Computed values

formula, theory, remark, decadic logarithm of the forward rate coefficient in s⁻¹ at 200 °C, decadic logarithm of the forward rate coefficient in s⁻¹ at 300 °C, decadic logarithm of the forward rate coefficient in s⁻¹ at 400 °C, "log10 of the reverse rate constant in s⁻¹ at 300 °C, per site at unit coverages"
bond scission of adsorbed (CH₃)₃CN that gives CH₃C(CH₂)(CH₃)N* and H* on molybdenum (321), harmonic transition-state theory on RPBE//rev-vdW-DF2, -, 0.5, 2.5, 3.9, -0.3
bond scission of adsorbed CHC(O)O that gives CC(O)O* and H* on ruthenium (101̄5), harmonic transition-state theory on r²SCAN+rVV10//rev-vdW-DF2, the same calculation in rev-vdW-DF2 missed its lab check on barriers, 11.0, 11.4, 11.7, 4.7